Crystal & Space group & Case & Theory & Bulk modulus B [GPa] \\
\hline
Pt₅Ga₃ & Cmmm & - & r²SCAN & 212 \\
SrCu₂ & P6/mmm & - & r²SCAN & 51 \\
HfNb₂Sn & P4₂/mmc & - & PBE & 137 \\
Mo₅O₁₄Cl₂ & Pc & - & r2SCAN+rVV10 & 24 \\
ScIr₃B₄ & P6₃/m & - & r²SCAN & 275 \\
VWPt₂ & I4̄m2 & spin-paired calculation & r²SCAN & 281 \\
Ca2LaAl4B12 & P4/mmm & - & PBE & 113 \\
LaNi₂Si₂ & I4/mmm & - & r²SCAN & 124 \\
EuYbPCl & R3m & - & r²SCAN & 38 \\
SrReRhSi₂ & P4/nmm & - & r²SCAN & 94 \\
TlLuSb₂O₈ & Imm2 & - & r2SCAN+rVV10 & 177 \\
BaAl₂As₂O₇ & R32 & - & r²SCAN & 69 \\
AcCoO₃ & R3̄c & spin-paired calculation & r2SCAN+U & 194 \\
LiSrAs & P6₃/mmc & spin-paired calculation & r²SCAN & 43 \\
KGdF₄ & P4/mmm & - & r²SCAN & 67 \\
Ti2W4Ni3B6 & Immm & - & r²SCAN & 306 \\
Tl₂Ge(BO₃)₂ & R3̄ & - & r2SCAN+rVV10 & 36 \\
fresnoite-type Ba₂VSi₂O₈ & - & - & r2SCAN+U & 90 \\
Sc₇Ni₂Te₂ & Imm2 & spin-paired calculation & r²SCAN & 78 \\
PrB3O6 & C2/c & - & r2SCAN+rVV10 & 141 \\
Yb₄Mg₃Ga & Im3̄m & - & r²SCAN & 35 \\
Cr₅B₃ & I4/mcm & - & PBE & 292 \\
ScMgNi₂ & Fm3̄m & - & r²SCAN & 108 \\
HfNiAs & Pnma & - & r²SCAN & 179 \\
ThCr2Si2-type LaIr₂Si₂ & - & - & r²SCAN & 156 \\
HfZr₂B₆ & P6/mmm & - & r²SCAN & 248 \\
La2AsH3 & P-3m1 & - & r²SCAN & 74 \\
TbNi₂Al₅ & Immm & - & r²SCAN & 110 \\
anti-PbCl2-type Rb₂S & - & - & r2SCAN+rVV10 & 19 \\
Ti₂N₂ClF & P2₁/m & - & r2SCAN+rVV10 & 54 \\
CuAlSnS4 & Imma & - & r²SCAN & 87 \\
Ge₂(CN₂)N₂ & Pc & - & r²SCAN & 55 \\